1. SrAu3Al4 (space group P4/mmm): r2SCAN DOS(EF) (with SOC) 0.35 per eV per atom
2. monoclinic Cs₃YSc₂Te₆ (space group C2/m): HSE06 calculated band gap 1.67 eV
3. tetragonal Mg₆GaAl (space group P4/mmm): r2SCAN elastic shear modulus 26.0 GPa, Young modulus 66.0 GPa, Poisson ratio 0.27, crystal density 2.47 g/cc, bulk modulus under hydrostatic loading 47.8 GPa, elastic anisotropy (universal index) 0.15
4. Na2CdOTe (space group P4/mmm): r2SCAN 5p orbital population per Te atom (occupied states) 5.2, VBM-referenced center of mass of the occupied Te 5p partial DOS -1.25 eV
5. hexagonal TiVC₂ (space group P6₃/mmc): r2SCAN maximum ρλ over the transport axes 13.9 ×10⁻¹⁶ Ω m², charge-current spin polarization Pj -30 %
6. AgIn3Bi (space group P21/m): r²SCAN+rVV10 6s orbital population per Bi atom (occupied states) 1.9, mean energy of the filled bismuth 6s states measured from the Fermi level -10.71 eV, 6p orbital population per Bi atom (occupied states) 3.1, mean energy of the filled bismuth 6p states measured from the Fermi level -2.89 eV
7. monoclinic Y₅TeSe₅ (space group C2/m): r²SCAN+rVV10 bare intraband plasma frequency ħω_p 4.03 eV, minimum Drude plasma frequency over polarization directions 3.20 eV, lowest plasmon frequency 1.83 eV, optical transparency window width ΔE above the plasmon 0.05 eV, solar-weighted absorptance of an optically thick sample 56 %, VLT (10 nm film) 86 %
8. monoclinic Pt₂Ag₅Au₄ (space group P2/m): r2SCAN 5d orbital population per Pt atom (occupied states) 9.2, mean energy of the filled platinum 5d states measured from the Fermi level -2.65 eV, 4d orbital population per Ag atom (occupied states) 9.9, mean energy of the filled silver 4d states measured from the Fermi level -4.52 eV, 5d orbital population per Au atom (occupied states) 9.8, mean energy of the filled gold 5d states measured from the Fermi level -4.29 eV